{"compound": "RbClF2", "space_group": "P63/mmc", "method": "r2SCAN shifted to the HSE06 gap", "onset of direct absorption at 1 per μm [eV]": 6.04, "calculated onset above band gap [eV]": 0.73, "onset of direct absorption at 10 per μm [eV]": 7.23, "direct absorption at 589 nm [per μm]": 0.00, "efficiency of an ideal solar cell 0.5 μm thick by direct absorption [%]": 0.0}
{"compound": "C16H14N2OS2", "space_group": "C2", "method": "DFT-HSE06", "calculated least direct gap [eV]": 2.75, "calculated band gap with spin-orbit coupling [eV]": 2.72}
{"compound": "MoRh7", "space_group": "Fm-3m", "method": "DFT-r2SCAN", "absorption of a small sphere in water (400 to 700 nm) [μm²/μm³]": 6.5, "absorption of a small sphere in water (700 to 1350 nm) [μm²/μm³]": 1.5}
{"compound": "YOsB2", "space_group": "Pnma", "method": "DFT-r2SCAN", "absorption of a small sphere in water (400 to 700 nm) [μm²/μm³]": 13, "absorption of a small sphere in water (700 to 1350 nm) [μm²/μm³]": 4.6}